{"formula": "La6Cu3Ni", "sg": "Amm2", "case": "+1% uniaxial strain along [010], other dimensions held", "xc": "r2SCAN", "remark": "doubtful", "density of states within about 0.2 eV of the Fermi level [states/eV per atom]": 0.966}
{"formula": "TaAl", "sg": "P6₃/mmc, hexagonal", "lab value": "TaAl (phase not stated): band gap = 0 eV (metallic, no gap)", "xc": "PBEsol", "calculated band gap [eV]": 0.0}
{"formula": "AgCu2PSe4", "sg": "I-42m", "xc": "PET-MAD-S 1.6+D3(BJ) (machine-learned potential)", "remark": "without LO-TO splitting", "highest zone-center phonon frequency [cm⁻¹]": 364}
{"formula": "Co₄PtAl₅", "sg": "P4/mmm, tetragonal", "xc": "MACE-MPA-0 (machine-learned potential)", "shear modulus (Hill average) [GPa]": 87.43, "Young's modulus (Hill average) [GPa]": 227.7, "elastic constant C11 [GPa]": 287.2, "elastic constant C12 [GPa]": 133.3, "elastic constant C13 [GPa]": 162.3, "elastic constant C33 [GPa]": 239.7}